{"formula": "ScMn2Al5", "sg": "I4/mmm", "xc": "r2SCAN", "compression modulus [GPa]": 85}
{"formula": "SrNiSn2", "sg": "Cmcm", "xc": "r2SCAN", "compression modulus [GPa]": 64}
{"formula": "Sc2(CN2)3", "sg": "R-3c", "xc": "r2SCAN+rVV10", "compression modulus [GPa]": 87}
{"formula": "MnGa₂", "sg": "P1̄", "xc": "r2SCAN", "compression modulus [GPa]": 73}
{"formula": "Sc₅Sb₄Se", "sg": "R3̄m", "xc": "r2SCAN+rVV10", "compression modulus [GPa]": 75}
{"formula": "Ti₂IrGa₃", "sg": "P6₃/mmc", "xc": "r2SCAN", "compression modulus [GPa]": 142}
{"formula": "AsSe₂", "sg": "C2", "xc": "r2SCAN+D4", "compression modulus [GPa]": 17}
{"formula": "Bi₃O₃Se", "sg": "R3̄", "xc": "r2SCAN", "compression modulus [GPa]": 31}
{"formula": "La₃Ni₂Ge₂", "sg": "Pbcm", "xc": "PBEsol", "compression modulus [GPa]": 82}
{"formula": "YAgSb", "sg": "F4̄3m", "xc": "r2SCAN+rVV10", "compression modulus [GPa]": 75}
{"formula": "MgZnGe₂As₄", "sg": "I4̄", "xc": "r2SCAN+rVV10", "compression modulus [GPa]": 66}
{"formula": "GaSiO₃", "sg": "P2₁", "xc": "PBEsol", "compression modulus [GPa]": 36}
{"formula": "ScNiGe", "sg": "Pnma", "xc": "r2SCAN", "compression modulus [GPa]": 133}
{"formula": "Sc4AsSe2", "sg": "Cmcm", "xc": "r2SCAN", "compression modulus [GPa]": 86}
{"formula": "Sc₃Hf₂Sb₃", "sg": "P6₃/mcm", "xc": "r2SCAN+rVV10", "compression modulus [GPa]": 99}
{"formula": "SrPd₅Ge₂", "sg": "Immm", "xc": "r2SCAN", "compression modulus [GPa]": 112}
{"formula": "MgMnGe", "sg": "P4/nmm", "xc": "r2SCAN", "compression modulus [GPa]": 68}
{"formula": "Ti₄CN₃", "sg": "Cmmm", "xc": "r2SCAN", "compression modulus [GPa]": 289}
{"formula": "BaNi₄O₈", "sg": "R3̄m", "xc": "r2SCAN+U", "compression modulus [GPa]": 98}
{"formula": "Rh₂MoO₆", "sg": "P4₂/mnm", "xc": "r2SCAN", "compression modulus [GPa]": 252}
{"formula": "RbAgHfTe3", "sg": "P21/m", "xc": "r2SCAN+rVV10", "compression modulus [GPa]": 28}
{"formula": "HgCd₃Se₄", "sg": "P4̄3m", "xc": "r2SCAN+rVV10", "compression modulus [GPa]": 54}
{"formula": "FePd₅", "sg": "Cmmm", "xc": "r2SCAN", "compression modulus [GPa]": 185}
{"formula": "BaAg₂Zn₃", "sg": "Cmcm", "xc": "r2SCAN", "compression modulus [GPa]": 57}
{"formula": "Ti₂Zn₂Al", "sg": "Cmmm", "xc": "r2SCAN", "compression modulus [GPa]": 116}
{"formula": "Y₄ZnGa₃", "sg": "Imm2", "xc": "r2SCAN", "compression modulus [GPa]": 70}
{"formula": "Bi₇Ta₃O₁₈", "sg": "P1", "xc": "r2SCAN+rVV10", "compression modulus [GPa]": 90}
{"formula": "MnNi₅", "sg": "P4/mmm", "xc": "r2SCAN", "compression modulus [GPa]": 197}
{"formula": "SrMg9Al3", "sg": "C2/m", "xc": "PBEsol", "compression modulus [GPa]": 42}
{"formula": "YSnGe", "sg": "Cmcm", "xc": "r2SCAN+rVV10", "compression modulus [GPa]": 73}
{"formula": "GdSnTe", "sg": "P4/nmm", "xc": "r2SCAN", "compression modulus [GPa]": 57}
{"formula": "Sc₃IrB₇", "sg": "Cmcm", "xc": "r2SCAN", "compression modulus [GPa]": 208}